Computed values

Task: estimate the optB88-vdW result for Ag10InSn [C2/m].
Answer: D(E) averaged from about 0.4 eV below to about 0.4 eV above EF 0.273 states/eV per atom

Task: estimate the AM05 result for tetragonal BaNi2Pb2O7 [I4/mmm] (on the lattice of BaNi2Sn2O7).
Answer: D(E) averaged from about 0.4 eV below to about 0.4 eV above EF 0.377 states/eV per atom, degree of spin polarisation around EF -0.75 % and highest spin magnetic moment among all atomic sites 1.072 Bohr magnetons

Q: What does DFT (PBEsol) give for Ba4Pd4Te3Se [Imm2]?
A: The D(E) averaged from about 0.4 eV below to about 0.4 eV above EF is 0.175 states/eV per atom, the Γ-point frequency of the computational cell's topmost phonon branch is 174.4 cm^-1 and the energy of mixing ΔE_mix (reference states: BaPdTe and BaPdSe, both in space group P63/mmc) is 7.210 meV per atom.

Q: What does WC give for orthorhombic In2Ge2Ga2Te3Se3 [Amm2]?
A: The D(E) averaged from about 0.4 eV below to about 0.4 eV above EF is 0.316 states/eV per atom.

Task: estimate the DFT (PBEsol) result for orthorhombic Ga3NSb2 [Pmm2] (on the lattice of Ga3NAs2).
Answer: D(E) averaged from about 0.4 eV below to about 0.4 eV above EF 0.212 states/eV per atom

Task: estimate the DFT (r2SCAN) result for TiS [P63/mmc].
Answer: D(E) averaged from about 0.4 eV below to about 0.4 eV above EF 0.603 states/eV per atom

Q: What does DFT (r2SCAN) give for orthorhombic ordered Ta0.5Nb0.5W [Immm]?
A: The D(E) averaged from about 0.4 eV below to about 0.4 eV above EF is 0.737 states/eV per atom and the Γ-point frequency of the computational cell's topmost phonon branch is 255.9 cm^-1.

Q: What does vdW-DF2 give for hexagonal Ti3FeIrGa3 [P-6]?
A: The D(E) averaged from about 0.4 eV below to about 0.4 eV above EF is 0.573 states/eV per atom.